Simulation summary

r²SCAN+rVV10 predicts that Au1 Ge8 Sc15 Se32 (C2/m, no. 12) has a net magnetization of 0.00 μB/atom. HSE06 predicts that Br10 Ca5 F10 Ga1 Rb9 (I4, no. 79) has a calculated band gap in the presence of spin-orbit coupling of 4.92 eV.